single antimony adatom at an A-type step, with its square microfacet, on Re(0001) by RPBE (remark: not checked against measurements) => adsorption energy at the step foot, relative to the free atom (negative = bound) -4.659 eV